First-principles data

Compound, System, Method, Remark, "ETS − EIS, with the adsorbed reactant as initial state [eV]"
reaction cyclo[C(CH3)CH2CH2CHCH]* → MeCpH* + H* on Si-terminated PtSi(011) (axes b < a < c), MeCpH: 1-methylcyclopentadiene, rev-vdW-DF2, this method missed its lab check, 1.00
decomposition of adsorbed Co(cyclo[CCHCHCHCH]) to an adsorbed cobalt atom and adsorbed cyclo[CCHCHCHCH] on the CoAl(110) surface terminated by both aluminum and cobalt, -, rev-vdW-DF2, this method missed its lab check; the saddle has no imaginary mode on a rigid slab, 0.78